DFT results

Calculations on amorphous Al59Si33Sr8 oxide with r²SCAN+rVV10 (remark: a learned potential made the glass) yield a material density of 3.00 g/cm^3.